Simulation summary

Task: estimate the DFT (PBEsol) result for CuAl3Sb2Te2 (space group P-4m2) (remark: without LO-TO splitting).
Answer: highest-frequency Γ mode without LO–TO splitting 343 cm-1

When CTa2 (hexagonal L'3 type, P63/mmc) is measured, the band gap is 0 eV (a metal, no gap).
Q: What does rMS-RPBEl give for cubic CTa2 (space group Fd-3m, no. 227)?
A: The theoretical band gap is 0.00 eV.

Q: What does r2SCANh give for rhombohedral Al4AsInSb4 (space group R3m, no. 160)?
A: The theoretical band gap is 1.29 eV.

Task: estimate the MEAM (force field) result for hexagonal Ni5Pt (space group P-6m2, no. 187) (biaxial ε_∥ = -0.75%, (0001) plane).
Answer: lowest Γ-point phonon frequency excluding acoustic modes (imaginary reported as negative) 56.90 cm-1